r2SCAN+rVV10 predicts that C₂₈H₃₄CoN₄O₁₂ [P1̄] has a Curie–Weiss temperature of -0.37 K.
r2SCAN+rVV10 shifted to the HSE06 gap predicts that Tl₂SnSeS [P2₁/m] has a calculated onset–gap separation (E_onset − E_gap) of 0.13 eV, a photon energy at which the direct absorption coefficient reaches 10 μm⁻¹ of 1.61 eV, an absorption coefficient at 589 nm from direct transitions of 24 per μm and a photovoltaic efficiency limit of a 0.5 μm film from direct optical transitions of 21.9 %.
r2SCAN+U gives VO(SeO₃) [P2₁/c] a Pugh's ratio B/G of 1.79, a P-wave velocity VP of 5.08 km/s, a transverse sound velocity of 2.87 km/s, a vm of 3.20 km/s, a θ_Debye of 406 K and a minimum lattice thermal conductivity of 1.1 W/(m K).
DFT (r2SCAN) gives Ho₂Pd₂Pb [P4/mbm] a reflectance dip wavelength of 540 nm and a reflectance at the dip minimum of 49 %.
DFT (r2SCAN) gives La₂Ta₃Si₄ [P2₁/c] an interband ε2 at 3 eV of 15 and an interband ε2 at 5 eV of 11.
DFT (r2SCAN) gives Ba2MgAg4Ga3 [P-4m2] (remark: metallic, and in good metals electrons carry most of the heat) a Pugh's ratio B/G of 5.00, a P-wave velocity VP of 3.11 km/s, a transverse sound velocity of 1.23 km/s, a vm of 1.40 km/s, a θ_Debye of 144 K and a minimum lattice thermal conductivity of 0.37 W/(m K).
r2SCAN+rVV10 predicts that K₄Sc₃UTe₈ [R3̄m] has a Bader partial charge averaged over K sites of 0.78 e, a Bader partial charge averaged over Sc sites of 1.72 e, a Bader partial charge averaged over U sites of 1.71 e and a Bader partial charge averaged over Te sites of -1.25 e.
DFT (r2SCAN) gives Ca2CoRh4B4 [Fmmm] a single-crystal elastic constant C11 of 358 GPa, a single-crystal elastic constant C12 of 81.4 GPa, a single-crystal elastic constant C13 of 86.2 GPa, a single-crystal elastic constant C22 of 231 GPa, a single-crystal elastic constant C23 of 123 GPa and a single-crystal elastic constant C33 of 380 GPa.
r2SCAN+U+rVV10 predicts that K₂NiCl₄ [I4/mmm] has a cell volume per atom of 25 Å³/atom.
r2SCAN+U predicts that gillespite-type CaCrSi₄O₁₀ has a net spin moment of 0.0 Bohr magnetons per atom.
r2SCAN+rVV10 predicts that AgCoTe₄ [C2/m] has a L* (CIELAB colour) of 82, an a* of -2, a colour coordinate b* of 4 and a chroma (C*ab) of 5.
r2SCAN+rVV10 gives YInPo₂ [R3̄m] an interband ε2 at 0.5 eV of 0.01, an interband ε2 at 0.75 eV of 0.01, an interband ε2 at 1 eV of 0.08, an interband ε2 at 1.25 eV of 0.15, an interband ε2 at 1.5 eV of 0.58 and an interband ε2 at 2 eV of 4.3.